Q: What does the RPA on formation and cohesion (on r2SCAN's orbitals) give for zinc-blende CdSe in F-43m?
A: The RPA cohesive energy is 2.42 eV/atom and the formation energy E_f at the RPA level is -0.73 eV/atom.
Experimentally, CdSe (P63mc) has a cohesive energy of 484 kJ/mol (heats of formation). Experimentally, CdSe (α, P63mc) has a formation enthalpy of -139 kJ/mol (298.15 K, from vapour pressure at 813-1013 K, Knudsen effusion).